First-principles data

Within LDA, monoclinic Ta5Mo3 (C2/m, no. 12) (remark: doubtful: it includes the strain energy of another functional's geometry) is found to have an E_form of -0.1 eV/atom.
NbMo2Al8 (C2/m) was studied in r²SCAN, where its E_form equals -0.4 eV/atom.
monoclinic ScBi2Se2S2Cl (Cm, no. 8) was studied in rMS-RPBEl (remark: doubtful: it includes the strain energy of another functional's geometry), where its E_form equals -0.8 eV/atom.
Sr5PbTe6 (P-31m) was studied in SevenNet-l3i5 (machine-learned potential), where its E_form equals -1.5 eV/atom.
Within WC, ZrTaNi4 (F-43m) (remark: doubtful: it includes the strain energy of another functional's geometry) is found to have an E_form of -0.3 eV/atom.
rhombohedral Pt3Sn4 (R-3m, no. 166) was studied in r²SCAN, where its E_form equals -0.5 eV/atom.
Within PBEsol, Bi4O4TeS (Cmmm) is found to have an E_form of -1.0 eV/atom.
hexagonal CaYS2 (P6_3/mmc, no. 194) was studied in SevenNet-0 (machine-learned potential), where its E_form equals -2.0 eV/atom.